Simulation summary

compound & space group & theory & canting angle [°] & weak moment per magnetic atom [μB] \\
\hline
iron osmium oxide FeOsO4 & P21212 & r2SCAN+U with spin-orbit coupling & 0.00 & 0.000 \\
lithium iron(III) oxide & I-42d & r2SCAN+U with spin-orbit coupling & 0.02 & 0.002 \\
calcium scandium osmium oxide Ca2ScOsO6 & P21/c & r2SCAN with spin-orbit coupling & 1.67 & 0.074 \\
perovskite lutetium chromite & - & r2SCAN+U with spin-orbit coupling & 2.19 & 0.108 \\